DFT results

Formula; Symmetry; Functional; Largest lasting moment of a d shell in the paramagnet [μB]; Largest instantaneous moment of a d shell [μB]; Mass enhancement of the quasiparticles
TaTiS2Se2; C2/m; PBEsol+DMFT; 0.146; 1.505; 1.080